Calculated properties

Crystal, Symmetry, Case, Theory, Remark, Result
bare W(110) versus amorphous Si3N4 with surface densities of 4.3 nm⁻² NH2 and 4.3 nm⁻² NH, -, "initial uptake of HfCl4 after the inhibitor 1-hexyne (100 Pa; a layer with a one-molecule gap in each cell wherever it stays), p_precursor = 10 Pa", transition-state theory on rev-vdW-DF2//r2SCAN+rVV10 (no better than guessing on published processes), "this method missed its lab check on sticking probabilities; first steps on ideal surfaces, not a film's selectivity; one patch of a glass that a learned potential made; the slab has a lower form; this approach missed its lab check on selectivity; uptake on Si3N4 may be too high; uptake on W(110) is rough", log10 of the uptake rate on W(110) over that on Si3N4 (150 °C) -18.9
a-HfO2 with an OH site density of 6.7 sites/nm², -, "reaction [C2H3O2]* + HfCp2Me2 → Me* + [C2H3O2]Hf(C5H5)2Me* (HfCp2Me2 = bis(cyclopentadienyl)dimethylhafnium) at a full inhibitor layer of acetic acid (bound by AcOH + OH* → C2H3O2* + H2O; 6.7 per nm²), less one molecule per cell,, 1.19 nm² supercell", optB88-vdW//r2SCAN+rVV10, not checked against measurements; one patch of a glass that a learned potential made, reaction energy (from the separated reactants to the adsorbed products) 0.35 eV
CH2CHCHCH/θ-CuAl2(001) (Al-terminated), -, -, rev-vdW-DF2, this method missed its lab check, formation energy (against CH4(g) and H2(g)) 3.53 eV
bare TiSi2(001) in the C54 phase, -, "reaction HfCp2Cl2 → Hf(C5H5)Cl2* + C5H5* (with further changes of bonds; HfCp2Cl2 = dichlorobis(cyclopentadienyl)hafnium), 1.57 nm² supercell", r2SCAN+rVV10, other bonds change too; the saddle may be that of another motion; the slab has a lower form, Bader charge of the reacting Ti atom at the transition state 1.37 e; Bader charge of the reacting Hf atom at the transition state 1.87 e
isolated neutral Rb–Hf diatomic system, -, "state: lowest found, energy reference: free atoms", scalar-relativistic PBE0, not checked against measurements, interaction energy (0.8 Å apart) 553.7 eV; interaction energy (0.9 Å apart) 345.8 eV; interaction energy (1 Å apart) 221.7 eV
gas-phase dissociative electron attachment e⁻ + SiCl3(NHtBu) → SiCl3⁻ + NHtBu, -, -, B2GP-PLYP-D3(BJ)//ωB97X-D3(BJ), not checked against measurements, thermochemical threshold energy at 0 K 1.63 eV
"wurtzite-type GaN with scandium on 16.7% of the cation sites, filling adjoining basal planes sequentially", -, "no applied stress, Ga40Sc8N48 supercell, polarity inversion in 48 f.u. via the lowest-energy unconstrained route found", PBEsol, not checked against measurements, switching barrier 90.5 meV per formula unit
gas-phase reaction BaCp2 + H2O → BaCp(OH) + CpH, -, -, ωB97M(2)//PBE0-D3(BJ), not checked against measurements, reaction enthalpy at 298 K 69.5 kJ/mol
insertion SiH2Cl2(g) + SiH2(g) → SiH2ClSiH2Cl(g), -, -, PBE0-D3(BJ)//ωB97X-D3(BJ), -, reaction enthalpy at 298 K -237.4 kJ/mol
gas-phase dissociation HfCp2H⁻ → HfCpH + Cp⁻, -, -, ωB97M-V//ωB97X-D3(BJ), not checked against measurements; a ground state's spin is unsure; spin-contaminated; a structure keeps a stray imaginary mode; more diffuse functions might bind the anion more, dissociation energy at 0 K 3.18 eV
cubic gallium arsenide, -, "manganese-for-gallium substitution (MnGa), defect density 1e20 cm-3, -1 charge state, 5 unpaired spins, electron-phonon scattering not included", r2SCAN + T-matrix and Boltzmann transport, this method missed its lab check on dopants that give free carriers; the defect's scattering is probably a little low; leaves out scattering by the defect's spin or reorientation, lattice thermal conductivity at 300 K (free paths limited by boundaries to 20 nm) 6.31 W/(m K); lattice thermal conductivity at 300 K (free paths limited by boundaries to 100 nm) 13.0 W/(m K); lattice thermal conductivity at 300 K (free paths limited by boundaries to 1000 nm) 22.9 W/(m K)
gas-phase dissociative ionization e⁻ + RuMeF2 → RuF2 + CH3⁺ + 2 e⁻, -, -, PBE0-D3(BJ)//ωB97X-D3(BJ), not checked against measurements, thermochemical threshold energy at 0 K 12.00 eV
hydrogen interstitial defect in amorphous In-Ga-Zn oxide of metal composition In:Ga:Zn = 3:1:1, -, site mean, r²SCAN, a learned potential made the glass; not checked against measurements; in r2SCAN it would probably ionise first at some sites, "lowest single-hop barrier (charge -1, H moves among the metals) 0.73 eV"
gaseous RhCl(NH2), -, name: amidochlororhodium, ωB97M-V without VV10//ωB97X-D3(BJ), a ground state's spin is unsure, dipole moment 3.38 D
gaseous Co(SiCl3)(CO), -, name: carbonyl(trichlorosilyl)cobalt, binary-encounter-Bethe (BEB) theory on Hartree-Fock orbitals with an ωB97M-V threshold, not checked against measurements; its ionization threshold is unsure; Hartree-Fock's electronic state may differ from DFT's, "electron-impact ionization rate coefficient (Maxwellian electrons, kT = 2 eV) 4.3e-16 m³/s; electron-impact ionization rate coefficient (Maxwellian electrons, kT = 3 eV) 3.5e-15 m³/s; electron-impact ionization rate coefficient (Maxwellian electrons, kT = 5 eV) 2.3e-14 m³/s; electron-impact ionization rate coefficient (Maxwellian electrons, kT = 10 eV) 1.2e-13 m³/s"
"SiGe:Al (F-43m, N_Al = 3.7×10²⁰ cm⁻³, 1.56% of Ge sites)", -, "ordered alloy supercell, periodic charge-neutral doping, pristine r2SCAN lattice constants, SOC not included", LAK on r2SCAN geometries, not checked against measurements, Fermi level below the valence band edge (undoped host with as many holes in jellium) 0.187 eV
an O vacancy near the interface of amorphous Al2O3 on amorphous InGaZnO4, -, "0.4 Å into the amorphous Al2O3 from interface 2, at a site bonded to 2 Al + 2 In", TASK, one site in one model; shallow levels aren't counted; includes a wider rearrangement of the stack; a lower structure may be missing, stable charge across the gap of amorphous InGaZnO4 2 e
reaction SiCl2N(C(CH3)(NCH3))(CH3)* → Me-amd* + SiCl2* on Ni/Si-terminated NiSi(010) (axes b < a < c), -, "Me-amd: N,N'-dimethylacetamidinate", harmonic transition-state theory on optB88-vdW//rev-vdW-DF2, the same calculation in rev-vdW-DF2 missed its lab check on barriers, "log10 of the forward rate constant in s⁻¹ (200 °C) 9.1; log10 of the forward rate constant in s⁻¹ (300 °C) 9.9; log10 of the forward rate constant in s⁻¹ (400 °C) 10.5; log10 of the backward rate constant in s⁻¹ (300 °C, per site at unit coverages) 4.1"
β′-AgMg, -, -, r²SCAN, not checked against measurements, ballistic conductance per area (across the (001) plane) 0.792 ×10¹⁵ S/m²; ballistic conductance per area (across the (110) plane) 0.799 ×10¹⁵ S/m²; ballistic conductance per area (across the (111) plane) 0.850 ×10¹⁵ S/m²; ballistic conductance per area (mean over all planes) 0.812 ×10¹⁵ S/m²
alpha-quartz SiO2, P3221, "As on Si's site next to interstitial H, net spin 1 μB at charge -1 and 0 μB at charge -2, in a metastable form at charge -1", HISS, "one charge is never the lowest (negative U); the pair isn't bound at some charges; one vibration describes it poorly; such barriers missed their lab check, and real ones can be far lower", classical capture barrier from the configuration-coordinate curves (electron capture at charge -1) 0.01 eV; Marcus capture barrier (electron capture at charge -1) 0.01 eV
Cu(P(CH3)3) adsorbate on the Cu(111) slab, -, -, rev-vdW-DF2, -, shortest bond from adsorbate Cu to surface Cu 2.40 Å; Cu-P bond length within the adsorbate 2.20 Å; C-P bond length within the adsorbate 1.83 Å
"otherwise clean Si(001)-2×1, with one Sb atom in the nearest like top site that isn't bonded to the site", -, "reaction Cl* + H* → HCl(g) (recombinative desorption) at the two atoms of one dimer (Si-Cl and Si-H), 2.36 nm² cell", transition-state theory on RPBE//r2SCAN+rVV10, r2SCAN+rVV10 missed its lab check on barriers; the products lie above the transition state; the saddle may be that of another motion, log10 of the rate constant of crossing the barrier in s⁻¹ (400 °C) -3.5; log10 of the rate constant of crossing the barrier in s⁻¹ (600 °C) 0.7; log10 of the rate constant of crossing the barrier in s⁻¹ (800 °C) 3.3; log10 of the rate constant of crossing the barrier in s⁻¹ (1000 °C) 5.1
P at the Cu(111)/TaN(0001) coincidence interface with Ta-terminated WC-type TaN, -, "Γ = 1/0.66 atoms/nm², 4:3 interface supercell, twisted by 30°, TaN lattice strained -0.6% and -0.6%", r²SCAN, "not checked against measurements; an idealized interface, with no sites tried inside the TaN; the host has moments that may be an artifact; the conductor would break within itself first", free-surface segregation energy from a substitutional site in bulk Cu (negative if bound) (solute on the TaN fracture surface) -2.68 eV
"Si0.5Ge0.5(100)-(2×1), with one H on each dimer atom", -, "surface Ge atom (bonded to H and 2 Ge; 0.3 Å above the adsorbate-free surface's top heavy atom) beside intact adsorbed 1,3-dimethylimidazol-2-ylidene, coverage 0.82 per nm²", r2SCAN on r2SCAN+rVV10 geometries, "one random arrangement of the alloy; at best metastable, as a reacted form is lower; a bond of the surface opens", "Bader charge of Ge (ground state) 0.17 e; Bader charge of Ge (with the core hole, counting its charge) 0.04 e"